GGA-PBE predicts that MgZnO2 in C2/m has a shortest distance from Zn to another atom of 2.155 Å. GGA-PBE gives ZnGeN₂ in P2₁/c a shortest distance from Zn to another atom of 2.002 Å.